First-principles data

dissociation of adsorbed CFCOH into adsorbed CFCO and H on Ru(0001) by harmonic transition-state theory on rev-vdW-DF2 (remark: this method missed its lab check on barriers) => 200 °C forward rate constant, log10(k/s⁻¹) 3.7, 300 °C forward rate constant, log10(k/s⁻¹) 5.4, 400 °C forward rate constant, log10(k/s⁻¹) 6.6, log10(k_rev/s⁻¹) at 300 °C, per site at unit coverages 1.8, log₁₀ of the surface reaction probability per collision from the gas phase at 300 °C 0.0